First-principles data

4H-silicon carbide, W_i defect, N↑ − N↓ equivalent to 1 μB at q = +1 and 0 μB at q = 0 by HSE06 → mass-weighted atomic displacement between the relaxed +1 and 0 charge states 1.38 amu^½ Å, peak atomic displacement for the +1/0 charge-state pair 0.10 angstrom
an extra Ge atom in amorphous Al2O3, charge 0, mean over cells' lowest sites by PBEsol on r2SCAN geometries (remark: not checked against measurements; a learned potential made the glass) → insertion energy relative to bulk Ge 2.56 eV, dissolution energy with respect to a free Ge atom -1.59 eV
L1₁-ordered PtCu, orientation-averaged, single crystal, diffuse surface scattering (p = 0) by r2SCAN + a Boltzmann size-effect model (remark: not checked against measurements; its bulk resistivity comes from a calculation that missed its lab check) → film resistivity ρ at t = 5 nm, T = 295 K 12.3 μΩ·cm, film resistivity ρ at t = 10 nm, T = 295 K 8.20 μΩ·cm, film resistivity ρ at t = 20 nm, T = 295 K 5.92 μΩ·cm, film resistivity ρ at t = 50 nm, T = 295 K 4.45 μΩ·cm
Co substituting for Al at the Σ3 (112)[1-10] symmetric tilt grain boundary in CsCl-type NiAl, with 4.98 solute atoms per square nanometre by LDA + Landauer transport (remark: the same calculation in r2SCAN missed its lab check on pure metals' clean boundaries; the solute changed the boundary's structure; the functionals differ widely on the added resistance; what a magnetic solute adds depends strongly on the functional; the functionals differ on the solute's moment; may not be converged; its magnetic state is unsure) → added area-specific resistance vs. the undoped boundary 0.457 fΩ m², specific resistance 0.731 fΩ m², electron reflection coefficient R (mean) 43.4 %, ballistic Landauer conductance per unit area 0.5946 ×10¹⁵ S/m²
m-hafnia, N_i-Si_Hf complex, charge 0, spin 1/2, about C1 symmetry, nucleus: O with 1 N at 1.33 Å and 2 Hf at 2.14 to 2.15 Å, 1.33 Å from the atom with the most spin by DD-PBE0 on HSE06 geometries (remark: this charge is never the stable one; the sign means little, as η is near 1) → electric quadrupole interaction constant eQV_zz/h of O-17 -10.9 MHz
Y–Ce co-doped polar o-phase Hf0.5Zr0.5O2 (Pca2_1) with Y on 12.5% and Ce on 6.25% of cation sites, compensated by vacancies on 3.12% of O sites, fully relaxed (zero stress), one Hf13Zr13Y4Ce2O62 SQS realization, single ferroelectric domain, Voigt axes 1 ∥ long lattice vector and 3 ∥ P counted from fluorite by HSE06 (remark: not checked against measurements; the polar phase is strongly distorted; a more distorted form of the stress-free polar phase is lower) → piezoelectric modulus e31 0.16 C/m², piezoelectric modulus e32 -0.38 C/m², piezoelectric modulus e15 0.12 C/m², piezoelectric modulus e24 0.78 C/m²
bare, unpassivated (001) surface of the C54 polymorph of TiSi2, surface Ti atom (bonded to 8 Si, and to N of the adsorbate; level with the adsorbate-free surface's top heavy atom) beside intact adsorbed pyridine, adsorbate coverage of 0.64 per nm² by r2SCAN ΔSCF on r2SCAN+rVV10 geometries (remark: its lab check passed, but had no case like this; the thin slab distorts; the surface is metastable, as it has a lower form; its calibration, in a metal, may not carry over) → EB(Ti 2p3/2) (EF = 0, calibrated to one experimental line) 453.95 eV
amorphous In-Ga-Zn oxide (In:Ga:Zn = 5:1:3), O atom (neighbours Zn at 1.96 Å (which has 3 O), In at 2.10 Å (6 O), Zn at 2.10 Å (5 O), In at 2.21 Å (5 O); 3.01 Å from the defect) at an O vacancy (charge +1; the missing O was bonded to 2 In and 2 Zn; nearest metals Zn at 1.7 Å, In at 2.1 Å, In at 2.2 Å, Zn at 2.9 Å and Zn at 3.4 Å) by r2SCAN (remark: a learned potential made the glass; the structure isn't a minimum in HSE06; it may ionize in a larger cell; this form is never the stable one in HSE06) → s-like net spin within the atom's PAW radius 0.005 electrons, p-orbital spin population in the atom's PAW sphere 0.037 electrons